First-principles data

oxygen vacancy near the HfO₂/Si(001) interface (2.7 Å into the amorphous HfO2 from interface 1, the upper (001) face of Si against HfO2, total charge 0, reaction: the O vacancy + H2 → 2 H on its cations) was studied in r2SCAN+rVV10 (remark: one path at one site in one model; the start was held apart, and is no minimum; the H2 is bound to the site; not checked against measurements), where its initial-state energy relative to the isolated neutral site and gas-phase H₂ equals 0.47 eV.